Task: estimate the r²SCAN+rVV10 result for polar orthorhombic (Pca2_1) HfO2, La on 6.25% of cation sites, Sc on 6.25% of cation sites, compensating O vacancies on 3.12% of O sites (at zero stress, single quasirandom Hf28La2Sc2O62 supercell without domain walls, tensor axes: 1 long axis, 3 along P (P = 0 in fluorite)) (remark: not checked against measurements).
Answer: elastic stiffness constant C11 359 GPa, elastic stiffness constant C22 359 GPa, elastic stiffness constant C33 367 GPa, elastic stiffness constant C23 118 GPa, elastic stiffness constant C13 108 GPa and elastic stiffness constant C12 136 GPa

Q: What does LDA give for boron-doped wurtzite Al0.67Sc0.33N (8.33% of cation sites) ((0001) layer biaxially strained by -1%, one quasi-random Al28Sc16B4N48 structure, one polar domain) (remark: not checked against measurements)?
A: The elastic stiffness constant C11 is 303 GPa, the elastic stiffness constant C12 is 163 GPa, the elastic stiffness constant C13 is 130 GPa, the elastic stiffness constant C33 is 190 GPa and the elastic stiffness constant C44 is 89 GPa.

Q: What does r²SCAN+rVV10 give for zinc-doped wurtzite BeO (16.7% of cation sites) (σ = 0, monodomain, single SQS configuration, Be40Zn8O48) (remark: not checked against measurements)?
A: The elastic stiffness constant C11 is 385 GPa, the elastic stiffness constant C12 is 135 GPa, the elastic stiffness constant C13 is 107 GPa, the elastic stiffness constant C33 is 415 GPa and the elastic stiffness constant C44 is 114 GPa.

Q: What does LDA give for scandium-doped wurtzite GaN (8.33% of cation sites) ((0001) layer biaxially strained by +1%, one quasi-random Ga44Sc4N48 structure, one polar domain) (remark: not checked against measurements)?
A: The elastic stiffness constant C11 is 326 GPa, the elastic stiffness constant C12 is 128 GPa, the elastic stiffness constant C13 is 107 GPa, the elastic stiffness constant C33 is 335 GPa and the elastic stiffness constant C44 is 91 GPa.

Task: estimate the r²SCAN+rVV10 result for boron-doped wurtzite GaN (2.08% of cation sites) (σ = 0, monodomain, single SQS configuration, Ga47BN48) (remark: not checked against measurements).
Answer: elastic stiffness constant C11 369 GPa, elastic stiffness constant C12 137 GPa, elastic stiffness constant C13 99 GPa, elastic stiffness constant C33 409 GPa and elastic stiffness constant C44 99 GPa

Task: estimate the LDA result for wurtzite AlN with Dy on 33.3% of the cation sites (stress-free, one quasi-random Al32Dy16N48 cell, single domain) (remark: not checked against measurements).
Answer: elastic stiffness constant C11 256 GPa, elastic stiffness constant C12 137 GPa, elastic stiffness constant C13 128 GPa, elastic stiffness constant C33 226 GPa and elastic stiffness constant C44 73 GPa

Task: estimate the r2SCAN result for lanthanum-doped wurtzite Al0.83Sc0.17N (8.33% of cation sites) (σ = 0, monodomain, single SQS configuration, Al36Sc8La4N48) (remark: not checked against measurements).
Answer: elastic stiffness constant C11 285 GPa, elastic stiffness constant C12 140 GPa, elastic stiffness constant C13 114 GPa, elastic stiffness constant C33 257 GPa and elastic stiffness constant C44 85 GPa

Q: What does r²SCAN+rVV10 give for polar o-Hf0.5Zr0.5O2 (Pca2_1) with a cation sublattice that is 12.5% V and 3.12% vacant, the vacancies compensating the V (at zero stress, single quasirandom Zr14Hf13V4O64 supercell without domain walls, tensor axes: 1 long axis, 3 along P (P = 0 in fluorite)) (remark: not checked against measurements)?
A: The elastic stiffness constant C11 is 160 GPa, the elastic stiffness constant C22 is 306 GPa, the elastic stiffness constant C33 is 312 GPa, the elastic stiffness constant C23 is 103 GPa, the elastic stiffness constant C13 is 45 GPa and the elastic stiffness constant C12 is 66 GPa.

Q: What does r²SCAN+rVV10 give for yttrium-doped wurtzite AlN (33.3% of cation sites) ((0001) layer biaxially strained by +3%, one quasi-random Al32Y16N48 structure, one polar domain) (remark: not checked against measurements)?
A: The elastic stiffness constant C11 is 231 GPa, the elastic stiffness constant C12 is 112 GPa, the elastic stiffness constant C13 is 111 GPa, the elastic stiffness constant C33 is 199 GPa and the elastic stiffness constant C44 is 94 GPa.

Q: What does r2SCAN give for wurtzite AlN with Y on 16.7% of the cation sites (stress-free, one quasi-random Al40Y8N48 cell, single domain) (remark: not checked against measurements)?
A: The elastic stiffness constant C11 is 317 GPa, the elastic stiffness constant C12 is 137 GPa, the elastic stiffness constant C13 is 116 GPa, the elastic stiffness constant C33 is 291 GPa and the elastic stiffness constant C44 is 97 GPa.

Task: estimate the r²SCAN+rVV10 result for yttrium-doped wurtzite AlN (33.3% of cation sites) (σ = 0, monodomain, single SQS configuration, Al32Y16N48) (remark: not checked against measurements).
Answer: elastic stiffness constant C11 256 GPa, elastic stiffness constant C12 134 GPa, elastic stiffness constant C13 122 GPa, elastic stiffness constant C33 227 GPa and elastic stiffness constant C44 76 GPa

Q: What does r2SCAN give for polar orthorhombic (Pca2_1) Hf0.5Zr0.5O2, Al on 12.5% of cation sites, Ce on 6.25% of cation sites, compensating O vacancies on 3.12% of O sites (at zero stress, single quasirandom Hf13Zr13Al4Ce2O62 supercell without domain walls, tensor axes: 1 long axis, 3 along P (P = 0 in fluorite)) (remark: not checked against measurements; the polar phase is strongly distorted)?
A: The elastic stiffness constant C11 is 279 GPa, the elastic stiffness constant C22 is 334 GPa, the elastic stiffness constant C33 is 346 GPa, the elastic stiffness constant C23 is 108 GPa, the elastic stiffness constant C13 is 80 GPa and the elastic stiffness constant C12 is 104 GPa.